First-principles data

* non-crystalline In–Ga–Zn oxide with [In]:[Ga]:[Zn] = 2:3:1, O atom (neighbours Ga at 1.91 Å (which has 4 O), In at 2.10 Å (5 O), In at 2.17 Å (6 O), Zn at 2.19 Å (5 O); 2.64 Å from the defect) at an O vacancy holding one H (charge -1; as H on metal; the missing O was bonded to 1 In, 2 Ga and 1 Zn; nearest metals Ga at 1.6 Å, Ga at 1.8 Å, Zn at 2.5 Å, In at 2.8 Å and Ga at 3.3 Å): HSE06 ΔSCF on r2SCAN geometries (remark: not checked against measurements; a learned potential made the glass; metals trap two of the electrons, and in HSE06 such forms are almost never as stable as charge +1; without the cell's charged background, about 0.2 eV higher per unit of positive charge) O 1s chemical shift in binding energy, referenced to the average of all O sites in the defect-free film -0.93 eV
* OH-terminated α-cristobalite SiO2(101) bearing 4.9 single Si–OH groups per square nanometer, O atom (in C10H10O3Sc; bonded to 2 O) of the adsorbed product of the step O-Sc(C5H5)2* + O3 → O-Sc(C5H5)(C5H5O3)* (earlier: ScCp3 binds at O-H and loses Cp as CpH), surface coverage 0.61 nm⁻²: r2SCAN ΔSCF on r2SCAN+rVV10 geometries (remark: not checked against measurements; the product may have lower forms; less sure, as electrons probably drifted into a level that the hole pulls down) ΔBE O 1s (ref. O bonded to 2 O in gas-phase O3) -7.72 eV, O 1s CLS, final-state (screening) term, relative to O bonded to 2 O in gaseous O3 -2.90 eV
* gallium zinc oxide (amorphous, 2 Ga per 1 Zn), O atom (neighbours Ga at 1.85 Å (which has 4 O), Ga at 1.85 Å (4 O), Zn at 2.02 Å (4 O)), quenched sample no. 4, free of defects: r2SCAN ΔSCF (remark: not checked against measurements; a learned potential made the glass) O 1s chemical shift in binding energy, referenced to the average of all O sites in the defect-free film -0.02 eV
* a-Al2O3/a-InGaZnO4 stack, O atom (bonded to 3 Ga at 1.88 to 1.98 Å; 2.3 Å from the defect's centre; 4.1 Å into the amorphous InGaZnO4 from the interface) at N on O's site with added H (charge +5; spin moment 1 μB; 3.7 Å into the amorphous InGaZnO4 from the interface) in a stack: r2SCAN ΔSCF on HSE06 geometries (remark: atoms' shifts narrowly missed their lab check; one small model of the interface; the mean of any spin-split line; includes a wider rearrangement of the stack; an unsure alignment; atoms move off their sites) O 1s core-level shift with respect to the mean binding energy in the interior of a-InGaZnO4 without the defect 1.71 eV
* amorphous SiO2 on amorphous InGaZnO4 (model 2), O atom (bonded to 1 H at 0.98 Å and 1 Si at 1.66 Å with an angle of 115°; bonded to the added H; 0.4 Å into the amorphous InGaZnO4 from the interface) at an O vacancy with added 2 H (charge +4; 0.2 Å into the amorphous SiO2 from the interface) in a stack: r2SCAN ΔSCF on HSE06 geometries (remark: atoms' shifts narrowly missed their lab check; one small model of the interface; atoms move off their sites; the passivant doesn't stay bonded at the defect) EB(O 1s, with defect) − EB(O 1s, same atom without defect) 3.19 eV
* HfO2/SiO2 (IL)/Si(110), O atom (bonded to 2 Si at 1.67 to 1.71 Å with an angle of 121°; 2.6 Å from the defect's centre; 0.9 Å into the amorphous SiO2 from the Si/SiO2 interface at the channel's upper face) at an O vacancy (charge 0; 2.2 Å into the amorphous SiO2 from the SiO2/HfO2 interface nearest the channel's upper face) in a stack: r2SCAN ΔSCF on HSE06 geometries (remark: atoms' shifts narrowly missed their lab check; one small model of the interface) O 1s BE shift vs. the mean BE inside defect-free a-SiO2 on the channel's top surface -1.80 eV
* amorphous In2O3, O atom (neighbours In at 2.06 Å (which has 4 O), In at 2.09 Å (5 O), In at 2.10 Å (6 O); 2.94 Å from the defect) at an O vacancy with one H 2.6 Å away (charge -1; as H on metal; the missing O was bonded to 4 In; the metals nearest to the vacant site are In at 1.8 Å, In at 2.1 Å, In at 2.3 Å, In at 3.0 Å and In at 3.9 Å): r2SCAN ΔSCF (remark: not checked against measurements; a learned potential made the glass; it may ionize in a larger cell; metals trap two of the electrons, and in HSE06 such forms are almost never as stable as charge +1; without the cell's charged background, about 0.2 eV higher per unit of positive charge) O 1s chemical shift in binding energy, referenced to the average of all O sites in the defect-free film -0.13 eV
* amorphous Ga-Zn oxide (Ga:Zn = 5:1), O atom (neighbours Ga at 1.80 Å (which has 4 O), Ga at 1.83 Å (5 O), Zn at 2.07 Å (4 O)), defect-free, quenched sample 4: r2SCAN ΔSCF (remark: not checked against measurements; a learned potential made the glass) O 1s chemical shift in binding energy, referenced to the average of all O sites in the defect-free film -0.15 eV